1. hydroxylated (-111)-oriented monoclinic HfO2 surface with 2.3 × 10¹⁴ terminal and 2.3 × 10¹⁴ bridging OH per cm², band of the O-H stretch of hydrogen-bonded OH bonded to two Hf (one mode per cell) at the reacting site after the step O-H* + O-HfCl3* → (O)2HfCl2* + HCl (earlier: HfCl4 binds at O-H and loses Cl as HCl), in-plane cell area of 1.3 nm²: DFT-PBEsol (remark: such values missed their lab check in r2SCAN+rVV10; the product may have lower forms) harmonic wavenumber 2685 cm-1
2. gas-phase ion-pair formation e⁻ + InMe(vinyl) → InMe⁺ + C2H3⁻ + e⁻: CCSD(T)//ωB97X-D3(BJ) (remark: not checked against measurements) thermochemical threshold energy at 0 K 8.15 eV
3. clean W(110), reaction [C5H7O2]* + Mo(NMe2)4 → NMe2* + [C5H7O2]Mo(NMe2)3* (Mo(NMe2)4 = tetrakis(dimethylamido)molybdenum) at a full inhibitor layer of acetylacetone (enol) (bound by Hacac → C5H7O2* + ½ H2; 2.7 per nm²), less one molecule per cell,, A = 1.48 nm² per cell: optB88-vdW//r²SCAN+rVV10 (remark: not checked against measurements) reaction energy (from the separated reactants to the adsorbed products) -0.61 eV
4. bare Cu(111), ordered monolayer of the alkyne C10H18 (R-C≡CH → RCC* + ½ H2, R = octyl), 5.21 molecules per nm², 2 per cell: optB88-vdW on rev-vdW-DF2 geometries (remark: not checked against measurements; noisy by about 0.05 eV) work function of the uncoated surface 5.08 eV
5. gaseous CH2Br, name: bromomethyl radical: binary-encounter-Bethe (BEB) theory on Hartree-Fock orbitals with an ωB97M-V threshold (remark: not checked against measurements) electron-impact ionization rate coefficient (Maxwellian electrons, kT = 2 eV) 2.6e-16 m³/s, electron-impact ionization rate coefficient (Maxwellian electrons, kT = 3 eV) 1.8e-15 m³/s, electron-impact ionization rate coefficient (Maxwellian electrons, kT = 5 eV) 1.1e-14 m³/s, electron-impact ionization rate coefficient (Maxwellian electrons, kT = 10 eV) 5.2e-14 m³/s
6. amorphous In-Ga-Zn-O (In:Ga:Zn = 1:1:2), In atom (bonded to 5 O and 1 H; to 5 O without the defect; 2.22 Å from the defect) at an O vacancy holding one H (charge +1; as H on metal; the missing O was bonded to 1 In, 1 Ga and 2 Zn; nearest metals Zn at 1.9 Å, Ga at 1.9 Å, In at 2.2 Å, Zn at 2.4 Å and In at 3.4 Å): HSE06 on r²SCAN geometries (remark: such values missed their lab check, which had only other elements; a learned potential made the glass) quadrupole coupling C_Q of ¹¹⁵In 319 MHz
7. gas-phase electron-impact dissociative ionization WCl + e⁻ → Cl⁺ + W + 2e⁻: PBE0-D3(BJ)//ωB97X-D3(BJ) (remark: not checked against measurements; a ground state's spin is unsure) thermochemical threshold energy at 0 K 17.16 eV
8. amorphous Al2O3 surface with an OH density of 7.2 nm⁻², reaction O-H* + Ru(EtCp)2 → O-Ru(EtCp)* + EtCpH (Ru(EtCp)2 = bis(ethylcyclopentadienyl)ruthenium), 1.11 nm² slab cell, gas phase at 10 Pa: transition-state theory on ωB97M-V//r²SCAN+rVV10 (remark: r2SCAN+rVV10 missed its lab check on sticking probabilities; includes a surface proton's move; one patch of a glass that a learned potential made; the slab has a lower form) Arrhenius activation energy of the reaction from the adsorbed state (250 °C) 2.22 eV, log10 of the rate constant of the reaction from the adsorbed state in s⁻¹ (250 °C) -10.0
9. Al + Ta system (two neutral atoms in free space), lowest potential curve found, separated-atom asymptote set to zero: scalar-relativistic LDA (remark: not checked against measurements; lacks spin-orbit coupling, which matters here) interaction energy (1.5 Å apart) 12.01 eV, interaction energy (1.6 Å apart) 7.317 eV, interaction energy (1.8 Å apart) 1.712 eV, interaction energy (2 Å apart) -0.854 eV, interaction energy (2.2 Å apart) -1.940 eV, interaction energy (2.4 Å apart) -2.690 eV
10. gas-phase reaction SiCl(CH3)3 + cyclo[OSiH2OSiH2] → Si(CH3)3(OSiH2OSiH2Cl), second reactant: a molecular model of a siloxane ring of two Si; surface modeled: silica: transition-state theory with Eckart tunneling on PBE0-D3(BJ)//ωB97X-D3(BJ) (remark: not checked against measurements) log10 of the rate constant in cm³ molecule⁻¹ s⁻¹ (100 °C, high-pressure limit) -24.2, log10 of the rate constant in cm³ molecule⁻¹ s⁻¹ (200 °C, high-pressure limit) -22.2, log10 of the rate constant in cm³ molecule⁻¹ s⁻¹ (300 °C, high-pressure limit) -20.9, log10 of the rate constant in cm³ molecule⁻¹ s⁻¹ (400 °C, high-pressure limit) -19.9
11. dysprosium- and tantalum-doped TiO2 anatase (1 Dy and 1 Ta in place of titanium in 8 formula units), stress-free P1 structure, lowest-energy arrangement identified: DFT-PBEsol (remark: not checked against measurements) lowest zone-center optical phonon (24-atom cell, no LO-TO splitting) 45 cm-1, highest zone-center optical phonon (24-atom cell, no LO-TO splitting) 905 cm-1
12. low-k organosilicate glass (SiCOH) with a 2:3 CH3:Si ratio (Si27C18O45H54 supercell), one H2O molecule, at the migration bottleneck of one glass model, centred 2.37 Å from the nearest atom before gas insertion, tightest contact 2.08 Å from guest H to host H: transition-state theory on r²SCAN+rVV10 (remark: not checked against measurements; the glass is a bond-switching model; a lower path may be missing; uncertain by an order of magnitude or more; a real film may be far more permeable) log10 of the permeability in mol/(m s Pa) (that cell's, dilute gas, 200 °C) -11.9, log10 of the permeability in mol/(m s Pa) (that cell's, dilute gas, 400 °C) -12.3
13. gas-phase electron-impact dissociative ionization e + Se(SiH3)Cl → Se(SiH3)⁺ + Cl + 2e: CCSD(T)//ωB97X-D3(BJ) (remark: not checked against measurements) thermochemical threshold energy at 0 K 11.59 eV
14. clean β-Si3N4(10-10) surface, etch step *NH + HBr(g) → Br (on 1 Si) + *NH-H (HBr splitting its H-Br bond; once the site has reacted with 1 HBr), simulation cell of 1.32 nm²: r²SCAN+rVV10 (remark: not checked against measurements; a barrierless path may exist; other bonds change too) reverse barrier 3.69 eV
15. indium zinc oxide (amorphous, 2 In per 1 Zn), O atom (bonded to 3 In and 1 Zn at 2.08 to 2.19 Å), non-defective cell, melt-quench realization 1: LAK on r²SCAN geometries (remark: such values missed their lab check; a learned potential made the glass) quadrupole coupling C_Q of ¹⁷O 1.31 MHz
16. transition state of the gas-phase protolysis WOCl4 + (CH3)3CNH2 → WO((CH3)3CNH)Cl3 + HCl, singlet pathway: ωB97X-D3(BJ) W-Cl distance (breaking bond) 2.97 Å, W-Cl Mayer bond order (breaking bond) 0.33, H-N distance (breaking bond) 1.55 Å, H-N Mayer bond order (breaking bond) 0.20, W-N distance (forming bond) 2.04 Å, W-N Mayer bond order (forming bond) 0.88
17. W substituting for Al at the Σ5 (310)[001] symmetric tilt grain boundary in IrAl with the CsCl structure, 0.85 nm² per solute atom: DFT-PBEsol (remark: not checked against measurements) Rice-Wang change in the work of separation per solute atom (negative if embrittling) (solute at its most stable site on either fracture surface) 0.13 eV
18. amorphous In-Ga-Zn-O (In:Ga:Zn = 1:2:1), O atom (neighbours Ga at 1.82 Å (which has 4 O), Zn at 1.97 Å (4 O), In at 2.15 Å (6 O); 2.62 Å from the defect) at an O vacancy holding one H (charge -1; as H on metal; the missing O was bonded to 1 In, 1 Ga and 1 Zn; nearest metals In at 2.0 Å, Zn at 2.1 Å, Ga at 2.6 Å, Ga at 3.2 Å and Zn at 3.5 Å): LAK ΔSCF on r²SCAN geometries (remark: not checked against measurements; a learned potential made the glass; metals trap two of the electrons, and in HSE06 such forms are almost never as stable as charge +1; includes a lasting rearrangement of the glass; without the cell's charged background, about 0.2 eV higher per unit of positive charge) core-level O 1s binding-energy shift (relative to its element's mean in the defect-free film) -0.10 eV
19. gas-phase ion-pair formation e⁻ + AlMe3(thf) → AlMe3⁻ + THF⁺ + e⁻, thf: tetrahydrofuran: ωB97M-V//ωB97X-D3(BJ) (remark: not checked against measurements) thermochemical threshold energy at 0 K 10.39 eV
20. Cl-covered Si(001)-2×1, with one C atom just under the site, reaction GeH4(g) + Cl* → H* + GeH3Cl(g) (exchange with a surface group; the two bonds swap partners) at a surface Si atom, 2.36 nm² cell: r²SCAN+rVV10 (remark: not checked against measurements) adsorption energy before reaction (negative if bound) -0.14 eV, reaction energy (from the separated reactants to the separated products) 0.21 eV, reaction energy (from the separated reactants to the adsorbed products, before desorption) -0.02 eV, desorption energy of the gaseous product 0.23 eV
21. InGaZnO4 (R3m) with Zr on 4% of the Ga sites (4.9×10²⁰ cm⁻³), crystal with Ga and Zn in separate layers, periodic array of neutral dopants, at the undoped r2SCAN lattice, no spin-orbit coupling: LAK on r²SCAN geometries (remark: not checked against measurements) Fermi level above the conduction band edge 0.746 eV
22. indium gallium oxide (amorphous, 1 In per 1 Ga), O atom (bonded to 1 In and 2 Ga; 2.87 Å from the defect) at interstitial H (charge -1; as H on metal; nearest metals Ga at 1.8 Å, In at 2.0 Å, In at 2.7 Å, In at 3.1 Å and In at 3.4 Å): LAK on r²SCAN geometries (remark: such values missed their lab check; a learned potential made the glass; usually not the lowest form at this charge; includes a lasting rearrangement of the glass) quadrupole coupling C_Q of ¹⁷O 4.60 MHz
23. bare (101) surface of anatase TiO2, etch step *Ti + *OH + HBr(g) → *Ti-Br + H2O(g) (HBr turning OH into H2O; once the site has reacted with 1 HBr), simulation cell of 1.16 nm²: RPBE//r²SCAN+rVV10 (remark: not checked against measurements) adsorption energy before reaction (negative if bound) -0.10 eV, reaction energy (from the separated reactants to the separated products) 0.11 eV, reaction energy (from the separated reactants to the adsorbed products, before desorption) -0.09 eV, desorption energy of the gaseous product 0.19 eV
24. splitting of a free NbCl5(AsH3) molecule into neutral NbCl4(AsH3) and Cl fragments: r²SCAN-D4//ωB97X-D3(BJ) (remark: not checked against measurements) bond dissociation energy at 0 K 3.13 eV